{"formula": "Al₂N₃Ti₅", "sg": "R3̄m", "case": "Al_Ti⁰ (site 2 of 3), 40-atom supercell", "xc": "r2SCAN+rVV10", "DOS near EF (about ±0.4 eV) [states/eV per atom]": 0.427}
{"formula": "As₃Sc₈SeTe₃", "sg": "R3̄m", "case": "V_Te⁰, 30-atom supercell", "xc": "DFT-HSE06", "DOS near EF (about ±0.4 eV) [states/eV per atom]": 0.439}
{"formula": "infinite-layer CaCuO₂", "case": "S_O, 1 out of 16", "xc": "DFT (LDA)", "DOS near EF (about ±0.4 eV) [states/eV per atom]": 0.234}
{"formula": "Mo₂Se₈TaW", "sg": "Cm", "case": "Nb_Mo (site 1 of 2), 1 out of 4", "xc": "rVV10", "DOS near EF (about ±0.4 eV) [states/eV per atom]": 0.508}
{"formula": "hcp Ru", "sg": "P63/mmc", "case": "Al substituting for Ru, 1 in 36", "xc": "BEEF-vdW", "DOS near EF (about ±0.4 eV) [states/eV per atom]": 0.916}
{"formula": "CaLa₃Pt₂", "sg": "Pmc2₁", "case": "V_La⁰ (site 1 of 3), 24-atom supercell", "xc": "DFT-r2SCAN", "DOS near EF (about ±0.4 eV) [states/eV per atom]": 0.887}
{"formula": "Ge₈Ni₅Pd₂Pt", "sg": "Pm", "case": "Li_Pd (next to 6 Ge, 2 Ni and 2 Pt), 1 out of 4", "xc": "DFT-PBEsol", "DOS near EF (about ±0.4 eV) [states/eV per atom]": 0.326}
{"formula": "As₂La₂O₂PdZn", "sg": "P4̄m2", "case": "S_As, 1 out of 8", "xc": "optB88-vdW", "DOS near EF (about ±0.4 eV) [states/eV per atom]": 0.314}
{"formula": "Co₃Ge₈Ni", "sg": "C2", "xc": "DFT-PBEsol", "DOS near EF (about ±0.4 eV) [states/eV per atom]": 0.331}
{"formula": "Al₂NiRu₂Ti", "sg": "P4mm", "case": "Mo_Ti, 1 out of 4", "xc": "OFR2", "DOS near EF (about ±0.4 eV) [states/eV per atom]": 0.558}
{"formula": "A15 Cr", "case": "Mg_Cr (12-fold site), 3.12% Mg-doped", "xc": "r2SCAN+rVV10", "DOS near EF (about ±0.4 eV) [states/eV per atom]": 0.796}
{"formula": "BaRhCoSn2", "sg": "P4/nmm", "xc": "optB86b-vdW", "DOS near EF (about ±0.4 eV) [states/eV per atom]": 0.912}
{"formula": "La₄Si₅Zn₃", "sg": "P6̄m2", "xc": "r2SCAN+SOC", "DOS near EF (about ±0.4 eV) [states/eV per atom]": 0.433}
{"formula": "As₃Ga₃Ti₁₀", "sg": "P6̄2m", "case": "V_Ti⁰ (next to 3 As, 3 Ga and 2 Ti), 48-atom supercell", "xc": "DFT-r2SCAN", "DOS near EF (about ±0.4 eV) [states/eV per atom]": 0.712}
{"formula": "NbTaW₂", "sg": "F4̄3m", "case": "Ti_Nb, 1 out of 8", "xc": "DFT-HSE06", "DOS near EF (about ±0.4 eV) [states/eV per atom]": 0.638}
{"formula": "Ag₃Al₄CuLa₂", "sg": "P4̄m2", "case": "Ga_Al (site 2 of 3), 25% Ga-doped", "xc": "MVS", "DOS near EF (about ±0.4 eV) [states/eV per atom]": 0.562}
{"formula": "Se₈SnTaZr₂", "case": "ultrathin sheet", "xc": "DFT-PBEsol", "DOS near EF (about ±0.4 eV) [states/eV per atom]": 0.269}
{"formula": "Al₂Pd", "sg": "Fm3̄m", "xc": "r2SCAN+D3(BJ)-ATM+SOC", "remark": "doubtful", "DOS near EF (about ±0.4 eV) [states/eV per atom]": 0.328}
{"formula": "Fe₅NiPt₂", "sg": "Pbam", "case": "V_Fe⁰ (site 3 of 3), 32-atom supercell", "xc": "BEEF-vdW", "DOS near EF (about ±0.4 eV) [states/eV per atom]": 0.918, "spin polarization near EF [%]": -54.78, "total spin moment ms of the cell [μ_B]": 58.44, "maximum spin magnetic moment on a single atom [μ_B]": 2.905}
{"formula": "NbW3S4Te4", "sg": "Pm", "case": "Sc substituting for W (next to 1 S), 1 in 6", "xc": "r2SCAN+rVV10", "DOS near EF (about ±0.4 eV) [states/eV per atom]": 0.484}
{"formula": "CsCl-type YbZn", "case": "Au_Zn, 1 out of 16", "xc": "DFT-r2SCAN", "remark": "doubtful", "DOS near EF (about ±0.4 eV) [states/eV per atom]": 4.396}
{"formula": "Ge₂NbSi₄W₂", "sg": "Fmm2", "xc": "DFT (LDA)", "DOS near EF (about ±0.4 eV) [states/eV per atom]": 0.269}
{"formula": "Ge₃Nb₄W", "sg": "C2/c", "xc": "DFT-HSE06", "remark": "doubtful: the average over energy may be far from the value at the Fermi level itself, and can even change the other way", "DOS near EF (about ±0.4 eV) [states/eV per atom]": 0.429}
{"formula": "Al₆CoCu₂Ni₃", "sg": "P4mm", "case": "Au_Ni (site 2 of 3), 16.7% Au-doped", "xc": "DFT-r2SCAN", "DOS near EF (about ±0.4 eV) [states/eV per atom]": 0.297, "spin polarization near EF [%]": 1.47, "total spin moment ms of the cell [μ_B]": 1.373, "maximum spin magnetic moment on a single atom [μ_B]": 0.760}